Computed values

Compound, Symmetry, System, Functional, Remark, Result
amorphous InGaZnO4 surface bearing 6.9 OH groups per nm², -, "reaction O-H* + HfCl4 → O-HfCl3* + HCl at a full inhibitor layer of (dimethylamino)trimethylsilane (bound by SiMe3(NMe2) + H* → SiC3H9* + C2H7N; 3.4 per nm²), 1.16 nm² surface unit cell", rev-vdW-DF2//r²SCAN+rVV10, "not checked against measurements; from a constrained structure, not a true saddle; one patch of a glass that a learned potential made; the slab has a lower form; the true top may be higher", "saddle-point energy relative to the isolated reactants 1.43 eV; surface reaction barrier starting from the adsorbed state 1.75 eV; ΔE_TS, inhibited minus uninhibited surface, each at its best site 2.87 eV"
"oxygen vacancy in amorphous mixed Ga–Zn oxide, metal ratio Ga:Zn = 1:2", -, "156-atom supercell, sample 5", HISS + transition-state theory with r²SCAN prefactors, a learned potential made the glass; not checked against measurements, "log D (base 10, D in cm²/s) for the +2 charge state at 100 °C -23.0; log D (base 10, D in cm²/s) for the +2 charge state at 200 °C -18.0; log D (base 10, D in cm²/s) for the +2 charge state at 300 °C -14.8; log D (base 10, D in cm²/s) for the +2 charge state at 400 °C -12.5"
"Ir adatom on monolayer 1H-MoS2 (free-standing, one S vacancy in the upper face) under 4% biaxial tension", -, -, RPBE on r²SCAN+rVV10 geometries, the same calculation in r2SCAN+rVV10 missed its lab check, "E_bind at the most favourable binding site, free-atom reference, positive when bound 4.94 eV; transition-state energy for penetration relative to the free atom -2.33 eV; energy at the global minimum site vs. adatom on the pristine sheet -2.23 eV; energy relative to an adatom on the pristine sheet at the transition state for passing through 0.38 eV"
Cu, Fm-3m, interstitial C at the extrinsic stacking fault on (111), RPBE on r²SCAN geometries, not checked against measurements, "E_seg at the most favorable fault site, negative for attraction to the fault -0.098 eV; minimum segregation energy among sites near the fault, negative if attractive -0.101 eV"